Simulation summary

When In3B2AsSb4 (R3m) is calculated with PET-OMAD-S (machine-learned potential) (remark: doubtful: the cell isn't fully relaxed), the volume is 26.0 Å³ per atom.
We ran r2SCAN meta-GGA on TiPt2In (P4/mmm) (on the lattice of ScPt2In) and found that its calculated band gap is 0.00 eV.
We ran DFT (PBEsol) on LiYRhP (F-43m) and found that its lowest optical phonon at the zone centre (negative if imaginary) is 153.3 cm⁻¹ and its birefringence (extraordinary less ordinary index) is 0.000.
We ran HSE06+D3(BJ) on HfSn2S6 (R-3) and found that its bulk modulus is 42 GPa.
We ran DFT (PBEsol) on BaSrPH (P6_3mc) and found that its static permittivity is 13.8.
When Cs2NaTaTeSe3 (Cm) is calculated with DFT (PBEsol), the mean electron mass is 0.88 electron masses.
We ran PET-OMAD-S (machine-learned potential) on CdY2Ag (Fm-3m) (remark: without LO-TO splitting) and found that its top optical phonon is 148 cm⁻¹.
When YRh2Sn (I4/mmm) is calculated with DFT (PBEsol), the density of states within about 0.2 eV of the Fermi level is 0.376 states/eV per atom and the mean Fermi velocity is 5.570 10⁵ m/s.